Simulation summary

At the DFT-PBEsol level, CdNbPd2 [P4/mmm] shows an incompressibility of 169 GPa.
At the AM05 level, Cl3FRbSb [P1] shows a volume of 32.1 Å^3/atom.
At the PET-MAD-S 1.6 (machine-learned potential) level, CuInRu [P4/nmm] shows a volume of 15.2 Å^3/atom.
According to EAM (force field), MoSi2-type Ti2Pd [I4/mmm] (-0.75% uniaxial strain along [100]) has a strain energy per atom of 0.054 meV atom⁻¹ and a uniaxial stress (+ tensile, − compressive) of -0.103 GPa.
At the rev-vdW-DF2 level, SeTe2 [R3m] (at 1.5 GPa) shows a volume of 29.3 Å^3/atom.
According to DFT-PBEsol, ordered Zn0.75Cd0.25S0.25Te0.75 [Cm] has a directionally averaged hole effective mass (harmonic mean) of 0.217 m0, an arithmetic mean of the Voigt and Reuss shear moduli of 22.52 GPa, a Young's modulus E in the Hill approximation of 59.18 GPa, a highest Γ-point phonon frequency of the simulation cell of 286.6 cm⁻¹, a ΔE_mix vs. I-42m Zn4STe3 and I-42m Cd4STe3 of 5.418 meV atom⁻¹ and a ν_VRH of 0.314.
According to DFT (LDA), As3Ga6P2Sb [P-4m2] (+3% biaxial strain in the (001) plane) has a strain energy per atom of 14.39 meV atom⁻¹ and a mean in-plane stress (negative in compression) of 3.330 GPa.
According to DFT (LDA), WC-type ZrSe [P-6m2] has an average DOS within approximately ±0.4 eV of the Fermi level of 0.211 states/eV per atom.
According to DFT (LDA), ordered Mg0.25Cd0.25Hg0.5Te [Pm] has a volume of 33.2 Å^3/atom.
According to rVV10, AgBO4Zn2 [I-42m] has an effective mass of electrons of 0.27 m0.
At the DFT-HSE06 level, PtRhV2 [P4/mmm] shows a theoretical band-gap energy of 0.00 eV.
According to DFT (LDA), O8Si2TaY [I-4m2] (remark: doubtful: it includes the strain energy of another functional's geometry) has an E_f of -3.38 eV/atom.
According to DFT-HSE06, ordered Cd0.4Hg0.4Zn0.2Te [Cm] has an E_f of -0.47 eV/atom.
At the DFT-r2SCAN level, ClNaSSr [R3m] shows an average lattice thermal conductivity at 300 K of 2.245 W/mK, a phonon thermal conductivity perpendicular to the c-axis at 300 K of 2.721 W/mK, a c-axis phonon thermal conductivity κ_ph at T = 300 K of 1.291 W/mK and an orientation-averaged phonon thermal conductivity at 300 K for isotopically pure material of 2.256 W/mK.
According to DFT-PBEsol, AlO6ScY2 [R-3] has a polarization-averaged long-wavelength refractive index of 2.123 and a birefringence (n_e − n_o) of -0.128.
At the MEAM (force field) level, Cu2Pd [C2/m] (-1.2% uniaxial strain along [100]) shows a min. optical phonon freq. at Γ (imag. as negative) of 113.0 cm⁻¹.
According to DFT-HSE06, AlGa5P4Sb2 [Pmm2] (-1.5% biaxial strain in the (001) plane) has a largest Ga–ligand distance in the first coordination shell of 2.594 Å and a strain along the (001) plane normal of 1.290 %.
At the LAK level, AuGaV [P-62m] (remark: not the ground state) shows a magnetization M of 0.80 Bohr magnetons per atom.
At the PET-MAD-S 1.6+D3(BJ) (machine-learned potential) level, CaO4Ra3 [Cmmm] shows a min. optical phonon freq. at Γ (imag. as negative) of -158.2 cm⁻¹.
At the GW (G₀W₀@r²SCAN) level, AsF4K [C2] (+1.5% biaxial strain in the (001) plane) shows a theoretical band-gap energy of 8.42 eV.
At the WC level, B2LuY [P-1] (remark: doubtful: it includes the strain energy of another functional's geometry) shows a ΔE_mix vs. Cmcm YB and Cmcm LuB of 6.056 meV atom⁻¹.
According to DFT-HSE06, Ca2Ga2In [Immm] has an E_f of -0.43 eV/atom.
At the r²SCAN+D3(BJ) level, HfSe2 [R-3m] (+3% biaxial strain in the (0001) plane) shows a strain energy per atom of 19.39 meV atom⁻¹ and a mean in-plane stress (negative in compression) of 3.898 GPa.
At the PET-OMAD-S (machine-learned potential) level, Au2SeSnTe3Zn [Cm] shows an E_f of -0.11 eV/atom.
According to DFT-r2SCAN, OTe3Zn4 [P-43m] (+3% biaxial strain in the (001) plane) (remark: doubtful) has an average DOS within approximately ±0.2 eV of the Fermi level of 0.122 states/eV per atom.
At the TASK level, Ba2LaO6Ta [R-3] (+2.4% biaxial strain in the (10-10) plane) shows a theoretical band-gap energy of 4.81 eV.
At the DFT-HSE06 level, As2BaO8Zr [P-3m1] shows a volume of 16.5 Å^3/atom.
In the lab, AgAlO2 (Pna21) shows a band gap of 2.95 eV (orthorhombic β). According to DFT-HSE06, beta-silver aluminium oxide has a theoretical band-gap energy of 2.39 eV.
At the DFT-PBEsol level, BaInGe [P3m1] shows an average DOS within approximately ±0.2 eV of the Fermi level of 0.479 states/eV per atom, a ⟨v_F⟩ of 5.239 10⁵ m/s, a Drude ħω_p (rms average over x, y and z) of 3.393 eV, an intraband plasma frequency ω_p (E ∥ ab) of 3.438 eV, a ħω_p,c of 3.300 eV and a product of resistivity and electron mean free path, averaged over directions of 23.72 10⁻¹⁶ Ω m².
At the DFT-HSE06 level, CsScTe2 [P63/mmc] shows a volume of 36.0 Å^3/atom.
At the LAK level, Sr2AgAs [R-3m] shows a theoretical band-gap energy of 0.95 eV.
At the SCAN level, A15 GeMo3 [Pm-3n] shows an average DOS within approximately ±0.4 eV of the Fermi level of 0.473 states/eV per atom.